[DFT (LDA)] HfGeSi2O8 (space group #119) (remark: doubtful: the cell and its end members may not have kept one structure): energy of mixing ΔE_mix (reference states: HfSiO4 and GeSiO4, both in space group I41/amd) = 48.07 meV atom⁻¹